First-principles data

compound & space group & case & method & remark & result \\
\hline
Na2TaNbO6 & R-3 & - & HSE06@PBE & - & calculated band-gap energy 4.10 eV \\
ordered In₀.₅Ga₀.₅S & R3m & isolated sheet, 2 layers & PBE+D3(BJ) & doubtful & electron affinity (EA) 4.91 eV \\
baddeleyite-type titanium(IV) oxide(100) slab & P2₁/c & 4.7 Å film & DFT-PBEsol & - & mean NN distance 1.835 angstrom; slab thickness between the outermost nuclei 3.920 angstrom; shortest interatomic distance d_min 1.762 angstrom \\
t-elemental selenium & - & neutral Se interstitial, 27-atom cell, from the pure elements & DFT (LDA) & doubtful: it includes the strain energy of another functional's geometry & ΔEf 1.94 eV \\